Calculations on BHf2 (R-3m) with r2SCAN meta-GGA yield a DOS near E_F (about ±0.2 eV) of 0.505 states/eV per atom.